DFT results

Formula; Space group; System; Method; Remark; Result
silver chromium gallium fluoride Ag2CrGaF8; Cmmm; neutral fluorine monovacancy (next to 1 Cr), supercell of 24 atoms; r2SCAN; doubtful: a label or description may not fit the structure that was computed; mean outward shift of the defect site's first shell of neighbours 0.070 Å
InGa3As4; P3m1; neutral In vacancy, 32-atom cell; r2SCAN; -; "mean outward shift of the defect site's first shell of neighbours -0.331 Å; largest shift of a host atom 0.381 Å"